First-principles data

W on Hf's site in monoclinic HfO2 (P21/c) (charge +2, no free-carrier scattering, 1e20 defects/cm³, averaged over directions) was studied in PBEsol (partly with r²SCAN force constants) + T-matrix and Boltzmann transport (remark: the same calculation in r2SCAN missed its lab check on dopants that give free carriers; the defect's scattering is probably a little low; the change in the bonds probably reaches beyond the atoms calculated; the host's anharmonic force constants fit less well than usual), where its reduction in lattice thermal conductivity at room temperature equals 7.5 % and its increase in thermal resistivity at room temperature equals 6.2 m K/kW.
Within HSE06 (partly with r²SCAN force constants) + T-matrix and Boltzmann transport, a substitutional Pt atom in diamond cubic silicon (charge +1, 1 unpaired electron, no free-carrier scattering, 1e20 defects/cm³) (remark: the same calculation in r2SCAN missed its lab check on dopants that give free carriers; leaves out scattering by the defect's spin or reorientation; rough, as its electronic state depends on the k-points) is found to have a reduction in lattice thermal conductivity at room temperature of 76 % and an increase in thermal resistivity at room temperature of 19 m K/kW.